{"compound": "magnesium zinc oxide MgZnO2", "space_group": "C2/m, No. 12", "system": "(010)-oriented surface, 6.0 Å thick film", "method": "PW91", "electron affinity [eV]": 3.46}
{"compound": "platinum cadmium arsenide Pt5CdAs", "space_group": "P4/mmm, No. 123", "method": "PET-OMat-S (machine-learned potential)", "volume [Å³/atom]": 16.8}
{"compound": "SnGeO4", "space_group": "I41md", "system": "(110) surface, 7.0 Å film", "method": "HSE06@PBE", "ionization energy [eV]": 9.26}
{"compound": "hafnium titanium zirconium oxide HfTi2ZrO8", "space_group": "P422, No. 89", "method": "PBEsol", "highest zone-centre vibration of the computed cell [cm⁻¹]": 745.2}
{"compound": "CuAu-type InGaAs2", "system": "germanium substitutional on indium (GeIn), substitution level 1/8", "method": "PBE", "substitution energy [eV]": 0.88}
{"compound": "cadmium zinc sulfide CdZnS2", "space_group": "P3m1, No. 156", "system": "(11-20)-oriented surface, 5.9 Å thick film", "method": "HSE06@PBE", "computed band gap [eV]": 3.33}
{"compound": "GeBi2Te4", "space_group": "R3m, No. 160", "system": "free-standing 2D crystal, thickness 1 layer", "method": "RPBE", "remark": "doubtful", "ionization energy [eV]": 4.52}
{"compound": "(110) Si3C2Ge surface", "space_group": "C2221, No. 20", "system": "9.1 Å thick film", "method": "PW91", "electron affinity [eV]": 4.26}